compound	symmetry	theory	remark	result
chromium orthoniobate	P2/c	r2SCAN+U	-	minimum optical phonon frequency at q = 0 140 cm^-1
(100) MgSiBP3 surface	Cc	r2SCAN	may be polar	surface energy 0.8 J/m2